Within ωB97X, the neutral V_N defect (3-fold site) in monoclinic SrGeN₂ (space group P2₁/c) (32 atoms/cell) is found to have a computed gap between the highest occupied and lowest unoccupied levels of 5.843 eV, a total spin magnetic moment of the cell of 1 μ_B and a maximum site-projected spin moment of 0.209 μ_B.

Zr substituting for Cu in stannite Cu2HgSnSe4 (space group I-42m) (1 in 8) was studied in BEEF-vdW, where its computed gap between the highest occupied and lowest unoccupied levels equals 0.000 eV.

Within HSE06+D3(BJ), the Pb_Sb defect (site 2 of 2) in trigonal MgSb₄Te₇ (space group P3̄m1) (substitution level 1/12) is found to have a computed gap between the highest occupied and lowest unoccupied levels of 0.000 eV.

Sn substituting for Sb (site 2 of 5) in In2Ga4PSb5 (space group P3m1) (20% Sn) was studied in PBEsol+D3(BJ), where its computed gap between the highest occupied and lowest unoccupied levels equals 0.000 eV.